Computed values

compound; space group; theory; DOS within ~0.2 eV of EF [states/eV per atom]; spin polarization around the Fermi energy [%]; highest spin magnetic moment among all atomic sites [Bohr magnetons]
tetragonal Pt₆FeMn; P4/mmm; optB86b-vdW; 0.872; -2.12; 3.716